DFT results

As measured, bulk AgCl (rock-salt, Fm-3m) has a band gap of 3.2 eV (300 K, indirect). According to HSE06@PBE, the (001) surface of rock-salt AgCl (space group Fm-3m) (8.4 Å film) has a calculated VBM–CBM gap of 2.64 eV.
According to LDA, the (100) surface of C54 TiGe2 (space group Fddd) (6.3 Å film) has an average DOS within approximately ±0.2 eV of the Fermi level of 0.890 states/eV per atom.
At the PBE level, L10 CoPd shows an average volume per atom of 13.4 Å3/atom.
At the PBE level, a Ge atom occupying an Al lattice site in rhombohedral FeAl2B6 (space group #166) (with 6.25% germanium) shows an a-axis lattice constant of 5.169 Å, a length of lattice vector c of 9.655 Å, an average of the 12 shortest interatomic distances from the doping site of 2.411 Å and a volumetric strain based on volume per atom of 0.849 %.
According to PBEsol, MoRu2Al (space group Fm-3m) has an a-axis lattice constant of 6.057 Å, a mass density of 9.714 g/cm^3, an average nearest-neighbor distance of 2.623 Å and a shortest nearest-neighbor distance of 2.623 Å.
At the MACE-MPA-0 (machine-learned potential) level, Ta2VC3 (space group Immm) shows an average volume per atom of 10.6 Å3/atom.
At the PBEsol level, Co substituting for Ru in RuIrSi4 (space group P4/mmm) (1 in 4) shows an average DOS within approximately ±0.4 eV of the Fermi level of 0.471 states/eV per atom.
At the PET-OMat-S (machine-learned potential) level, Ni3Pt5GeSi7 (space group Pm) shows an incompressibility of 166 GPa.